When a (1 0 0)-oriented MoCrO₄ surface [Cmmm] (6.5 Å thick film) is calculated with PBE (remark: not the ground state), the net magnetic moment μ is 0.42 μ_B/atom.
We ran optB88-vdW on a (112̄0)-oriented NiFe surface [P6̄m2] (8.6 Å thick film) and found that its net magnetic moment μ is 1.67 μ_B/atom.
When CrFeTe₂ [P3̄m1] is calculated with LDA, the net magnetic moment μ is 1.01 μ_B/atom.
We ran revPBE on a slab cut parallel to the (001) plane of CoFe (~8 Å slab cut parallel to {110} of the cubic parent structure, with Ru occupying the outermost Fe sites) and found that its net magnetic moment μ is 0.98 μ_B/atom.